DFT results

| Crystal | Symmetry | System | Theory | Remark | Result |
|---|---|---|---|---|---|
| potassium iodide (KI) | Fm-3m, No. 225 | ε_[110] = -1.5%, uniaxial | PET-MAD-S 1.6 (machine-learned potential) | - | energy relative to the unstrained cell 0.415 meV/atom; uniaxial stress, positive in tension -0.203 GPa |
| cubic SrTiO3 | Pm-3m | +2% uniaxial strain along [001], other dimensions held | GGA-PBE | doubtful | hole mass (harmonic mean over directions) 1.225 m_e |
| Sn4S2SeTe | Pm | -1% biaxial strain in the (001) plane | rev-vdW-DF2 | doubtful: the gap is so narrow that the bands may be inverted | hole mass (harmonic mean over directions) 0.211 m_e |
| Hg4SeTe3 | R3m | - | GGA-PBEsol | - | volume 33.2 Å³ per atom |